compound & system & method & remark & result \\
\hline
TaN(001)/a-Al₂O₃/TaN(001) stack & Ta atom (bonded to 6 N at 2.24 to 2.30 Å and 1 Ta at 2.79 Å; 2.2 Å into the electrode from the electrode's outer plane) in a stack & r²SCAN & one small model of the interface; the stack has a lower, rebuilt form & Bader charge on Ta in the ground state 1.58 e \\
vacancy on the Si site near the interface of SiO₂ on the polar faces of 4H-polytype SiC, model 4 & SiC side of interface 2 between C-face 4H-SiC(0001̄) and SiO₂, depth 1.3 Å, site with bonds to 4 C & HSE06 & one site in one model; the defect moves or rebonds away from this site & total spin magnetic moment (q = +1) 1 μ_B; shortest C-C distance across the vacancy in charge state +1 1.56 angstrom; maximum Hirshfeld spin moment on a single atom (C), charge state +1 0.49 μ_B \\
gaseous VO2F & name: fluorodioxovanadium & binary-encounter-Bethe (BEB) theory on G0W0 levels//ωB97X-D3(BJ) & not checked against measurements & maximum total electron ionization cross section σ_max 7.54 Å²; electron impact energy at maximum σ_ion 104 eV \\
SiHCl₃ on Si₀.₅Ge₀.₅(100) where every dimer has OH on its Si atom and H on its Ge atom, these alternating sides along the row & molecular adsorption, coverage 0.82 nm⁻² & RPBE-D3//r²SCAN+rVV10 & not checked against measurements; one random arrangement of the alloy; at best metastable, as a reacted form is lower in r2SCAN+rVV10 & adsorption energy (negative if bound) -0.42 eV \\
wurtzite AlN & Ti_Al, charge -1, spin 1, about C3v symmetry, nucleus: Al with 4 N at 1.83 to 1.90 Å, 3.15 Å from the atom with the most spin, mean of 6 alike & HSE06 & the isotropic part lacks core polarization & a_iso(²⁷Al) 8.28 MHz; ²⁷Al anisotropic hyperfine constant b (A∥ = a + 2b) 0.66 MHz \\
N at the Σ13(510)[001] symmetric tilt GB in bcc W & interstitial, 1.3 solute atoms/nm² & LAK + Landauer transport & the same calculation in r2SCAN missed its lab check on pure metals' clean boundaries; may not be converged & segregation-induced change in GB specific resistance 0.215 fΩ m²; Sharvin-corrected specific resistance 1.07 fΩ m²; average probability of electron reflection 45.5 %; specific Landauer conductance (per unit area) 0.4240 ×10¹⁵ S/m² \\
CH₃OH* → CH₃O* + H* on Ru(0001) already carrying 2.9 × 10¹⁴ CH₂CHCH₂/cm² & 1.02 nm² of surface per periodic cell & RPBE//rev-vdW-DF2 & - & activation energy (Ea) relative to the adsorbed reactant state 0.96 eV; reverse reaction barrier with respect to separately adsorbed products 1.07 eV \\
P21/c monoclinic phase of Hf₀.₂₅Zr₀.₇₅O₂ with Al dopants at 6.25% of cation sites and charge-neutralizing O vacancies at 1.56% of sites & cell and ions relaxed to zero stress, single Zr₂₃Hf₇Al₂O₆₃ SQS cell & r²SCAN+rVV10 & - & CN_eff(Al) 5.2; average first-shell bond length of Al 1.921 angstrom; CN_eff(Zr) 6.5; average first-shell bond length of Zr 2.130 angstrom; CN_eff(Hf) 6.7; average first-shell bond length of Hf 2.128 angstrom \\